| Compound | Space group | Method | Electron effective mass in a direction tilted 12 degrees from the perpendicular to the ab plane [m_0] | Electron effective mass perpendicular to that direction [m_0] |
|---|---|---|---|---|
| monoclinic MnZnGe2O6 | C2/c, no. 15 | r²SCAN+U | 0.32 | 0.38 |